Ge_db + F (site back-bonded to three Ge) near the interface of a HfO$_{2}$ film on a Ge(001) substrate (0.4 Å below the upper HfO$_{2}$/Ge(001) interface (interface 1), in the Ge) was studied in r2SCAN (remark: one site in one model; the site was built around H, so may be tight; a lower structure may be missing; not checked against measurements), where its E$_{bind}$ (E$_{F}$ at Ge VBM, relative to interstitial F at 7.1 Å depth in Ge, positive = bound) equals 2.29 eV, its F binding energy referenced to an interstitial site 7.1 Å inside the Ge (Fermi level at the center of the Ge bandgap, positive if favorable) equals 2.02 eV and its binding energy E$_{B}$ in the n-type limit (E$_{F}$ at the Ge CBM, reference: F interstitial 7.1 Å into the Ge, positive means bound) equals 1.76 eV.
Within r2SCAN, Ge_db + F (site back-bonded to three Ge) near the interface of a SiO$_{2}$ film on a Ge(001) substrate (0.7 Å deep in Ge, measured from interface 1) (remark: one site in one model; the site was built around H, so may be tight; a lower structure may be missing; not checked against measurements) is found to have an E$_{bind}$ (E$_{F}$ at Ge VBM, relative to interstitial F at 7.1 Å depth in Ge, positive = bound) of 1.73 eV, a F binding energy referenced to an interstitial site 7.1 Å inside the Ge (Fermi level at the center of the Ge bandgap, positive if favorable) of 1.47 eV and a binding energy E$_{B}$ in the n-type limit (E$_{F}$ at the Ge CBM, reference: F interstitial 7.1 Å into the Ge, positive means bound) of 1.20 eV.